DFT results

r²SCAN run on K2Li2SnTe4 in Fmm2, orthorhombic, (110) face, 4.3 Å film finished: VBM depth below vacuum = 5.45 eV
r2SCAN+rVV10 run on Cr2Ag2SbS6 in C2/m, monoclinic, manganese at the chromium position, 1 in 6 finished: total spin magnetic moment of the cell = 16 μ_B, largest atomic spin magnetic moment = 3.689 μ_B
LDA run on Sc3GaO in P63/mmc, hexagonal, (10-10) face, 21.0 Å film finished: calculated bandgap = 0.00 eV
rev-vdW-DF2 run on LaPt4CuGa2 in R-3m, (11-20) surface, 4.2 Å film (remark: doubtful) finished: DOS within ~0.2 eV of E_F = 0.508 states/eV per atom
EAM (force field) run on TiTaMo2 in Cmcm, orthorhombic, (001) face, 4.5 Å film finished: γ_surf = 1.91 J m⁻²
r²SCAN run on Ba3Sc2Sb4 in C2/m, monoclinic finished: cell parameter a = 18.22 Å, lattice constant b = 4.760 Å, c-axis length = 8.500 Å
GGA-PBEsol run on ZrSi in C2/c, monoclinic finished: DOS within ~0.4 eV of E_F = 0.342 states/eV per atom
GGA-PBEsol run on ZrCo2P2 in P-3m1, trigonal finished: formation energy = -1.04 eV per atom
HSE run on Ag2ZnSiO4 in Pc, monoclinic, mercury at the zinc position, 1 in 4 finished: calculated maximum gap around the Fermi energy = 1.891 eV, calculated ε(lowest unoccupied) − ε(highest occupied) = 1.891 eV
r²SCAN run on Ca3MnGa3Ge2 in P-62m, hexagonal finished: cell parameter a = 7.035 Å, c-axis length = 4.344 Å, calculated density = 4.724 g/cm^3, mean distance to the closest neighbouring atom = 2.828 Å, shortest interatomic distance = 2.734 Å
r²SCAN run on Sn4Ge4TeSSe6 in Pm, monoclinic finished: mean separation ⟨d⟩ between sulfur and its 6 closest neighbors = 2.985 Å, mean separation ⟨d⟩ between tellurium and its 6 closest neighbors = 3.067 Å
r2SCAN+rVV10 run on BaNbNiAs2 in I-4m2, tetragonal, neutral barium vacancy, 25-atom cell, from the pure elements finished: ΔE_f = 2.53 eV
B1WC run on KGaH in C2/m, monoclinic, cesium at the potassium position, 1 in 24 (remark: doubtful) finished: calculated maximum gap around the Fermi energy = 0.453 eV, calculated ε(lowest unoccupied) − ε(highest occupied) = 0.453 eV
TPSS run on In3GaP4 in Pm-3m, cubic (remark: doubtful: it includes the strain energy of another functional's geometry) finished: formation energy = 0.01 eV per atom
HSE run on RbMgAgTe2 in I-4m2, tetragonal, (100) face, 9.0 Å film (remark: doubtful: the cells may differ in a second way, such as a distortion that only some of them made, so their differences needn't come from the stated change) finished: γ_surf = 0.31 J m⁻²
HSE run on 3R-CuAlO2, selenium at the oxygen position, 1 in 14 finished: calculated maximum gap around the Fermi energy = 2.768 eV, calculated ε(lowest unoccupied) − ε(highest occupied) = 2.768 eV
GGA-PBEsol run on CoNi5 in P2/m, monoclinic, (001) face, 6.0 Å film finished: γ_surf = 2.23 J m⁻²
r²SCAN run on MgSc2TaN4 in P2/m, monoclinic finished: DOS within ~0.4 eV of E_F = 0.151 states/eV per atom
GGA-PBEsol run on Hf2CBi in P63/mmc, hexagonal finished: lowest optical phonon frequency at Γ (imaginary shown as negative) = 50.05 cm⁻¹
WC run on CaYCu2Ge2 in P-3m1, trigonal, (11-20) face, 6.3 Å film finished: work function = 3.78 eV
HSE run on GdPtP, (11-20)-cut slab, about 10 Å thick, with Y for the outermost Gd finished: DOS within ~0.2 eV of E_F = 0.211 states/eV per atom, spin polarisation in the vicinity of the Fermi level = 5.47 %, largest atomic spin magnetic moment = 7.112 μ_B
GGA-PBEsol run on rock-salt InP, sulfur at the phosphorus position, 1 in 16 finished: ΔE_sub = -1.41 eV
PBEsol+DMFT run on VPt3Se5Te3 in P3m1, trigonal, indium at the platinum position (site 3 of 3), 1 in 9 finished: largest long-lived d-shell local moment in the paramagnetic state = 1.948 μ_B, largest equal-time local magnetic moment of any d shell = 2.467 μ_B
HSE06+BSE run on HgBr2 in P-3m1, trigonal, 2D form, 1 layer finished: lowest direct exciton binding energy = 1.176 eV, E_opt (first bright exciton) = 2.508 eV
r²SCAN run on Nb4Ru in C2/m, monoclinic, (110) face, 12.7 Å film finished: DOS within ~0.2 eV of E_F = 0.976 states/eV per atom
r²SCAN run on NaVO2F2 in P21, monoclinic, titanium at the vanadium position, 1 in 4 finished: total spin magnetic moment of the cell = 1 μ_B, largest atomic spin magnetic moment = 0.790 μ_B
r2SCAN+SOC run on La4CuZn in P4/mmm, tetragonal, neutral lanthanum antisite on the zinc site, 24-atom cell, from the pure elements (remark: doubtful: it includes the strain energy of another functional's geometry) finished: ΔE_f = 1.35 eV
HSE run on WMoSTe3 in P3m1, trigonal finished: calculated maximum gap around the Fermi energy = 0.321 eV, calculated ε(lowest unoccupied) − ε(highest occupied) = 0.321 eV
optB88-vdW run on Al4NP3 in R3m, rhombohedral, (11-20) face, 9.2 Å film finished: calculated bandgap = 1.24 eV
TASK run on Li2SiSe3 in Cmc21, orthorhombic finished: electron band mass = 0.70 m_e
GGA-PBEsol run on La6CuSe5 in C2/m, monoclinic, (010) face, 12.7 Å film finished: calculated bandgap = 0.00 eV
r2SCAN+SOC run on SrPt2GaAl in I-4m2, tetragonal, (100) face, 6.3 Å film finished: work function = 3.69 eV